Y4In2O (P21/m), +1% biaxial strain in the (001) plane
functional: DFT (PBEsol)
calculated band gap: 0.0 eV

C4 Mo1 V5 (#83)
functional: GFN1-xTB (tight binding)
G_VRH: 57.31 GPa
VRH Young's modulus: 154.3 GPa
elastic modulus C11: 228.5 GPa
elastic modulus C12: 143.0 GPa
elastic modulus C13: 119.6 GPa
elastic modulus C33: 288.9 GPa

Mo1 Pt2 Se5 Te1 (#156)
functional: rVV10
mass per unit volume: 8.087 g/cc
mean nearest-neighbor separation: 2.596 Å
lattice parameter along the a axis: 3.733 Å
c-axis length: 17.16 Å
average distance from the Mo site to its 6 nearest neighbors: 2.717 Å

lanthanum yttriate (#148), -1.5% biaxial strain in the (11-20) plane
functional: DD-PBE0
calculated band gap: 6.2 eV